- ZrS2, sheet: PBEsol valence band maximum below the vacuum level 6.37 eV
- Hf4TiSe5Te5 (P3m1), +1.5% uniaxial strain along [1-100]: r2SCAN+rVV10 density of states within about 0.4 eV of the Fermi energy 0.267 states/eV per atom, elastic strain energy 1.324 meV/atom, uniaxial stress (tension positive) 1.204 GPa
- C8H4N2 (#14), pressurized to 4.5 GPa: rVV10 directionally averaged hole effective mass (harmonic mean) 1.091 m_0
- K2CuAgHf2Te6 (#38): r2SCAN heat of formation -0.89 eV per atom
- Ba5Bi2OSe (#123), fixed Ba5Bi2OTe cell: HSE06 C33 51.88 GPa, C44 18.33 GPa, isotropic Poisson ratio (VRH) 0.230, longitudinal wave velocity of the polycrystalline aggregate 3.159 km s⁻¹, aggregate shear-wave velocity V_S 1.870 km s⁻¹, Debye temperature (elastic) 181.4 K
- EuPt (#63): r2SCAN average v_F 0.912 10⁵ m/s, spin polarization P close to the Fermi level 92.14 %, maximum atom-resolved spin moment 6.426 Bohr magnetons
- TlSiP (R3m): BLYP mean atomic volume 27.2 Å3/atom
- Hf5Fe (#12), ε_[001] = +1%, uniaxial: r2SCAN density of states within about 0.2 eV of the Fermi energy 0.965 states/eV per atom